Q: What does r²SCAN + T-matrix and Boltzmann transport give for a B-for-Ga substitution in monoclinic gallium oxide (tetrahedral Ga site, neutral, B relaxed off the site, 1e20 defects/cm³) (remark: this method missed its lab check; the longest shear waves are probably too slow)?
A: The mean phonon-defect scattering rate (1 THz) is 0.35 ns⁻¹.

Q: What does HSE06 (partly with r²SCAN force constants) + T-matrix and Boltzmann transport give for a Ta-for-Al substitution in corundum (alumina) (charge +2, no free-carrier scattering, 1e20 defects/cm³) (remark: the same calculation in r2SCAN missed its lab check on dopants that give free carriers; the defect's scattering is probably a little low)?
A: The mean phonon-defect scattering rate (2 THz) is 5.6 ns⁻¹, the mean phonon-defect scattering rate (3 THz) is 150 ns⁻¹, the mean phonon-defect scattering rate (4 THz) is 430 ns⁻¹, the mean phonon-defect scattering rate (6 THz) is 110 ns⁻¹, the mean phonon-defect scattering rate (8 THz) is 140 ns⁻¹ and the mean phonon-defect scattering rate (12 THz) is 180 ns⁻¹.

Task: estimate the HSE06 (partly with r²SCAN force constants) + T-matrix and Boltzmann transport result for a Sr-for-In substitution in bixbyite indium oxide (S6-symmetric In site, charge -1, no free-carrier scattering, 1e20 defects/cm³) (remark: the same calculation in r2SCAN missed its lab check on dopants that give free carriers; the defect's scattering is probably a little low).
Answer: mean phonon-defect scattering rate (0.5 THz) 0.010 ns⁻¹, mean phonon-defect scattering rate (1 THz) 0.14 ns⁻¹, mean phonon-defect scattering rate (1.5 THz) 1.0 ns⁻¹, mean phonon-defect scattering rate (2 THz) 43 ns⁻¹, mean phonon-defect scattering rate (3 THz) 33 ns⁻¹ and mean phonon-defect scattering rate (4 THz) 17 ns⁻¹

Q: What does PBEsol (partly with r²SCAN force constants) + T-matrix and Boltzmann transport give for Hf on B's site in zinc-blende BP (F-43m) (charge +1, Hf relaxed off the site, no free-carrier scattering, 1e20 defects/cm³) (remark: the same calculation in r2SCAN missed its lab check on dopants that give free carriers; from a small supercell, whose images affect the defect strongly)?
A: The mean phonon-defect scattering rate (1.5 THz) is 2.1 ns⁻¹, the mean phonon-defect scattering rate (2 THz) is 12 ns⁻¹, the mean phonon-defect scattering rate (3 THz) is 790 ns⁻¹, the mean phonon-defect scattering rate (4 THz) is 110 ns⁻¹, the mean phonon-defect scattering rate (6 THz) is 150 ns⁻¹ and the mean phonon-defect scattering rate (8 THz) is 160 ns⁻¹.

Q: What does PBEsol (partly with r²SCAN force constants) + T-matrix and Boltzmann transport give for a C-for-Hf substitution in baddeleyite-type hafnium oxide (neutral, C relaxed off the site, like an interstitial beside a vacancy, 1e20 defects/cm³) (remark: the same calculation in r2SCAN missed its lab check; the host's anharmonic force constants fit less well than usual)?
A: The mean phonon-defect scattering rate (1.5 THz) is 13 ns⁻¹, the mean phonon-defect scattering rate (2 THz) is 43 ns⁻¹, the mean phonon-defect scattering rate (3 THz) is 100 ns⁻¹, the mean phonon-defect scattering rate (4 THz) is 110 ns⁻¹, the mean phonon-defect scattering rate (6 THz) is 140 ns⁻¹ and the mean phonon-defect scattering rate (8 THz) is 140 ns⁻¹.

Task: estimate the PBEsol (partly with r²SCAN force constants) + T-matrix and Boltzmann transport result for Ca on Si's site in zinc-blende GeSi (F-43m) (ordered model, neutral, Ca relaxed off the site, 1e20 defects/cm³) (remark: the same calculation in r2SCAN missed its lab check; rough, as its electronic state depends on the k-points; the real, disordered material conducts heat much less well; rough, as an atom is too loosely held to be harmonic; rough, as it relaxed to another structure than r2SCAN's; that move may be an artifact of one k-point; rough, as its distortion may be an artifact of one k-point; sensitive to a small gap between the defect's levels).
Answer: mean phonon-defect scattering rate (0.5 THz) 0.63 ns⁻¹, mean phonon-defect scattering rate (1 THz) 27 ns⁻¹, mean phonon-defect scattering rate (1.5 THz) 300 ns⁻¹, mean phonon-defect scattering rate (2 THz) 160 ns⁻¹, mean phonon-defect scattering rate (3 THz) 150 ns⁻¹ and mean phonon-defect scattering rate (4 THz) 120 ns⁻¹

Q: What does PBEsol (partly with r²SCAN force constants) + T-matrix and Boltzmann transport give for a Cr-for-Ga substitution in ZnInGaO<sub>4</sub> (indium gallium zinc oxide) (R3m) (ordered model, charge +1, 2 unpaired electrons, no free-carrier scattering, 1e20 defects/cm³) (remark: the same calculation in r2SCAN missed its lab check on dopants that give free carriers; the defect's scattering is probably a little low; leaves out scattering by the defect's spin or reorientation; the real, disordered material conducts heat much less well)?
A: The mean phonon-defect scattering rate (0.5 THz) is 0.0061 ns⁻¹, the mean phonon-defect scattering rate (1 THz) is 0.077 ns⁻¹, the mean phonon-defect scattering rate (1.5 THz) is 0.34 ns⁻¹, the mean phonon-defect scattering rate (2 THz) is 1.4 ns⁻¹, the mean phonon-defect scattering rate (3 THz) is 15 ns⁻¹ and the mean phonon-defect scattering rate (4 THz) is 13 ns⁻¹.

Task: estimate the PBEsol (partly with r²SCAN force constants) + T-matrix and Boltzmann transport result for a substitutional Mo dopant in germanium-I (neutral, 2 unpaired electrons, 1e20 defects/cm³) (remark: the same calculation in r2SCAN missed its lab check; leaves out scattering by the defect's spin or reorientation; from a small supercell, whose images affect the defect strongly; the host's gap nearly or wholly closes in this functional).
Answer: mean phonon-defect scattering rate (0.5 THz) 0.096 ns⁻¹, mean phonon-defect scattering rate (1 THz) 2.0 ns⁻¹, mean phonon-defect scattering rate (1.5 THz) 45 ns⁻¹, mean phonon-defect scattering rate (2 THz) 100 ns⁻¹, mean phonon-defect scattering rate (3 THz) 67 ns⁻¹ and mean phonon-defect scattering rate (4 THz) 6.5 ns⁻¹

Q: What does PBEsol (partly with r²SCAN force constants) + T-matrix and Boltzmann transport give for a Si-for-In substitution in cubic indium phosphide (F-43m) (charge +1, no free-carrier scattering, 1e20 defects/cm³) (remark: the same calculation in r2SCAN missed its lab check on dopants that give free carriers; the defect's scattering is probably a little low)?
A: The mean phonon-defect scattering rate (0.5 THz) is 0.051 ns⁻¹, the mean phonon-defect scattering rate (1 THz) is 1.2 ns⁻¹, the mean phonon-defect scattering rate (1.5 THz) is 11 ns⁻¹, the mean phonon-defect scattering rate (2 THz) is 39 ns⁻¹ and the mean phonon-defect scattering rate (3 THz) is 230 ns⁻¹.

Task: estimate the r²SCAN + T-matrix and Boltzmann transport result for nitrogen vacancies in wurtzite gallium nitride (P6<sub>3</sub>mc) (charge +1, no free-carrier scattering, 1e20 defects/cm³) (remark: this method missed its lab check on dopants that give free carriers; the defect's scattering is probably a little low; a lower structure may have been missed; this charge state may not be the stable one).
Answer: mean phonon-defect scattering rate (1 THz) 0.16 ns⁻¹, mean phonon-defect scattering rate (1.5 THz) 1.2 ns⁻¹, mean phonon-defect scattering rate (2 THz) 9.2 ns⁻¹, mean phonon-defect scattering rate (3 THz) 160 ns⁻¹, mean phonon-defect scattering rate (4 THz) 42 ns⁻¹ and mean phonon-defect scattering rate (6 THz) 65 ns⁻¹

Task: estimate the HSE06 (partly with r²SCAN force constants) + T-matrix and Boltzmann transport result for a substitutional Zn dopant in silicon-I (neutral, 2 unpaired electrons, 1e20 defects/cm³) (remark: the same calculation in r2SCAN missed its lab check; leaves out scattering by the defect's spin or reorientation; rough, as its electronic state depends on the k-points).
Answer: mean phonon-defect scattering rate (1 THz) 0.40 ns⁻¹, mean phonon-defect scattering rate (1.5 THz) 2.6 ns⁻¹, mean phonon-defect scattering rate (2 THz) 14 ns⁻¹, mean phonon-defect scattering rate (3 THz) 330 ns⁻¹, mean phonon-defect scattering rate (4 THz) 150 ns⁻¹ and mean phonon-defect scattering rate (6 THz) 130 ns⁻¹

Q: What does HSE06 (partly with r²SCAN force constants) + T-matrix and Boltzmann transport give for an Au-for-Mg substitution in MgO (magnesium oxide) (Fm-3m) (charge +1, 2 unpaired electrons, no free-carrier scattering, 1e20 defects/cm³) (remark: the same calculation in r2SCAN missed its lab check on dopants that give free carriers; the defect's scattering is probably a little low; leaves out scattering by the defect's spin or reorientation)?
A: The mean phonon-defect scattering rate (2 THz) is 7.6 ns⁻¹, the mean phonon-defect scattering rate (3 THz) is 120 ns⁻¹, the mean phonon-defect scattering rate (4 THz) is 470 ns⁻¹, the mean phonon-defect scattering rate (6 THz) is 82 ns⁻¹, the mean phonon-defect scattering rate (8 THz) is 52 ns⁻¹ and the mean phonon-defect scattering rate (12 THz) is 150 ns⁻¹.

Q: What does HSE06 (partly with r²SCAN force constants) + T-matrix and Boltzmann transport give for Nb on C's site in C (Fd-3m) (charge +1, Nb relaxed off the site, no free-carrier scattering, 1e20 defects/cm³) (remark: the same calculation in r2SCAN missed its lab check on dopants that give free carriers; from a small supercell, whose images affect the defect strongly)?
A: The mean phonon-defect scattering rate (4 THz) is 3.7 ns⁻¹, the mean phonon-defect scattering rate (6 THz) is 70 ns⁻¹, the mean phonon-defect scattering rate (8 THz) is 780 ns⁻¹, the mean phonon-defect scattering rate (12 THz) is 100 ns⁻¹, the mean phonon-defect scattering rate (16 THz) is 150 ns⁻¹ and the mean phonon-defect scattering rate (24 THz) is 160 ns⁻¹.

Q: What does PBEsol (partly with r²SCAN force constants) + T-matrix and Boltzmann transport give for an interstitial Al atom in zinc-blende silicon carbide (charge +3, no free-carrier scattering, 1e20 defects/cm³) (remark: the same calculation in r2SCAN missed its lab check on dopants that give free carriers; the defect's scattering is probably a little low)?
A: The mean phonon-defect scattering rate (2 THz) is 0.16 ns⁻¹, the mean phonon-defect scattering rate (3 THz) is 0.93 ns⁻¹, the mean phonon-defect scattering rate (4 THz) is 3.5 ns⁻¹, the mean phonon-defect scattering rate (6 THz) is 28 ns⁻¹, the mean phonon-defect scattering rate (8 THz) is 140 ns⁻¹ and the mean phonon-defect scattering rate (12 THz) is 220 ns⁻¹.

Q: What does PBEsol (partly with r²SCAN force constants) + T-matrix and Boltzmann transport give for As on B's site in BN (F-43m) (charge +2, no free-carrier scattering, 1e20 defects/cm³) (remark: the same calculation in r2SCAN missed its lab check on dopants that give free carriers; the defect's scattering is probably a little low; from a small supercell, whose images affect the defect strongly)?
A: The mean phonon-defect scattering rate (3 THz) is 0.86 ns⁻¹, the mean phonon-defect scattering rate (4 THz) is 3.6 ns⁻¹, the mean phonon-defect scattering rate (6 THz) is 57 ns⁻¹, the mean phonon-defect scattering rate (8 THz) is 560 ns⁻¹, the mean phonon-defect scattering rate (12 THz) is 92 ns⁻¹ and the mean phonon-defect scattering rate (16 THz) is 88 ns⁻¹.

Task: estimate the r²SCAN + T-matrix and Boltzmann transport result for a Cr-for-B substitution in cubic boron arsenide (F-43m) (neutral, 3 unpaired electrons, 1e20 defects/cm³) (remark: this method missed its lab check; leaves out scattering by the defect's spin or reorientation; rough, as an atom is too loosely held to be harmonic).
Answer: mean phonon-defect scattering rate (1.5 THz) 48 ns⁻¹, mean phonon-defect scattering rate (2 THz) 30 ns⁻¹, mean phonon-defect scattering rate (3 THz) 60 ns⁻¹, mean phonon-defect scattering rate (4 THz) 150 ns⁻¹, mean phonon-defect scattering rate (6 THz) 88 ns⁻¹ and mean phonon-defect scattering rate (8 THz) 76 ns⁻¹

Task: estimate the PBEsol (partly with r²SCAN force constants) + T-matrix and Boltzmann transport result for a Ca-for-Si substitution in beta-silicon nitride (charge -2, no free-carrier scattering, 1e20 defects/cm³) (remark: the same calculation in r2SCAN missed its lab check on dopants that give free carriers; the defect's scattering is probably a little low; this method makes the pure crystal's conductivity far too high).
Answer: mean phonon-defect scattering rate (2 THz) 15 ns⁻¹, mean phonon-defect scattering rate (3 THz) 260 ns⁻¹, mean phonon-defect scattering rate (4 THz) 240 ns⁻¹, mean phonon-defect scattering rate (6 THz) 240 ns⁻¹, mean phonon-defect scattering rate (8 THz) 200 ns⁻¹ and mean phonon-defect scattering rate (12 THz) 150 ns⁻¹

Q: What does HSE06 (partly with r²SCAN force constants) + T-matrix and Boltzmann transport give for a Mo-for-Zn substitution in wurtzite zinc oxide (P6<sub>3</sub>mc) (charge +4, no free-carrier scattering, 1e20 defects/cm³) (remark: the same calculation in r2SCAN missed its lab check on dopants that give free carriers; the defect's scattering is probably a little low; the change in the bonds probably reaches beyond the atoms calculated; rough, as an atom is too loosely held to be harmonic)?
A: The mean phonon-defect scattering rate (1.5 THz) is 140 ns⁻¹, the mean phonon-defect scattering rate (2 THz) is 200 ns⁻¹, the mean phonon-defect scattering rate (3 THz) is 160 ns⁻¹ and the mean phonon-defect scattering rate (4 THz) is 150 ns⁻¹.

Q: What does PBEsol (partly with r²SCAN force constants) + T-matrix and Boltzmann transport give for Ge on Al's site in wurtzite AlN (P63mc) (charge +1, no free-carrier scattering, 1e20 defects/cm³) (remark: the same calculation in r2SCAN missed its lab check on dopants that give free carriers; the defect's scattering is probably a little low)?
A: The mean phonon-defect scattering rate (2 THz) is 0.48 ns⁻¹, the mean phonon-defect scattering rate (3 THz) is 3.2 ns⁻¹, the mean phonon-defect scattering rate (4 THz) is 15 ns⁻¹, the mean phonon-defect scattering rate (6 THz) is 140 ns⁻¹, the mean phonon-defect scattering rate (8 THz) is 62 ns⁻¹ and the mean phonon-defect scattering rate (12 THz) is 45 ns⁻¹.

Task: estimate the r²SCAN + T-matrix and Boltzmann transport result for Co on Al's site in zinc-blende AlAs (F-43m) (charge -1, 3 unpaired electrons, no free-carrier scattering, 1e20 defects/cm³) (remark: this method missed its lab check on dopants that give free carriers; the defect's scattering is probably a little low; leaves out scattering by the defect's spin or reorientation).
Answer: mean phonon-defect scattering rate (0.5 THz) 0.0071 ns⁻¹, mean phonon-defect scattering rate (1 THz) 0.13 ns⁻¹, mean phonon-defect scattering rate (1.5 THz) 0.87 ns⁻¹, mean phonon-defect scattering rate (2 THz) 4.4 ns⁻¹, mean phonon-defect scattering rate (3 THz) 29 ns⁻¹ and mean phonon-defect scattering rate (4 THz) 25 ns⁻¹

Task: estimate the PBEsol (partly with r²SCAN force constants) + T-matrix and Boltzmann transport result for phosphorus vacancies in zinc-blende aluminum phosphide (charge +1, no free-carrier scattering, 1e20 defects/cm³) (remark: the same calculation in r2SCAN missed its lab check on dopants that give free carriers; the defect's scattering is probably a little low; a lower structure may have been missed; this charge state may not be the stable one; rough, as an atom is too loosely held to be harmonic).
Answer: mean phonon-defect scattering rate (1 THz) 2.0 ns⁻¹, mean phonon-defect scattering rate (1.5 THz) 47 ns⁻¹, mean phonon-defect scattering rate (2 THz) 280 ns⁻¹, mean phonon-defect scattering rate (3 THz) 58 ns⁻¹, mean phonon-defect scattering rate (4 THz) 90 ns⁻¹ and mean phonon-defect scattering rate (6 THz) 130 ns⁻¹

Q: What does r²SCAN + T-matrix and Boltzmann transport give for an interstitial H atom in cubic gallium phosphide (charge +1, no free-carrier scattering, 1e20 defects/cm³) (remark: this method missed its lab check on dopants that give free carriers; the defect's scattering is probably a little low; rough, as an atom is too loosely held to be harmonic)?
A: The mean phonon-defect scattering rate (0.5 THz) is 0.049 ns⁻¹, the mean phonon-defect scattering rate (1 THz) is 1.2 ns⁻¹, the mean phonon-defect scattering rate (1.5 THz) is 15 ns⁻¹, the mean phonon-defect scattering rate (2 THz) is 150 ns⁻¹ and the mean phonon-defect scattering rate (3 THz) is 47 ns⁻¹.

Q: What does PBEsol (partly with r²SCAN force constants) + T-matrix and Boltzmann transport give for oxygen vacancies in wurtzite beryllium oxide (P6<sub>3</sub>mc) (neutral, 1e20 defects/cm³) (remark: the same calculation in r2SCAN missed its lab check; a lower structure may have been missed; this charge state may not be the stable one)?
A: The mean phonon-defect scattering rate (3 THz) is 0.36 ns⁻¹, the mean phonon-defect scattering rate (4 THz) is 1.1 ns⁻¹, the mean phonon-defect scattering rate (6 THz) is 6.1 ns⁻¹, the mean phonon-defect scattering rate (8 THz) is 21 ns⁻¹, the mean phonon-defect scattering rate (12 THz) is 67 ns⁻¹ and the mean phonon-defect scattering rate (16 THz) is 78 ns⁻¹.

Q: What does r²SCAN + T-matrix and Boltzmann transport give for interstitial Mg in zinc-blende GaAs (F-43m) (charge +2, no free-carrier scattering, 1e20 defects/cm³) (remark: this method missed its lab check on dopants that give free carriers; the defect's scattering is probably a little low)?
A: The mean phonon-defect scattering rate (0.5 THz) is 0.0068 ns⁻¹, the mean phonon-defect scattering rate (1 THz) is 0.17 ns⁻¹, the mean phonon-defect scattering rate (1.5 THz) is 1.7 ns⁻¹, the mean phonon-defect scattering rate (2 THz) is 22 ns⁻¹, the mean phonon-defect scattering rate (3 THz) is 58 ns⁻¹ and the mean phonon-defect scattering rate (4 THz) is 77 ns⁻¹.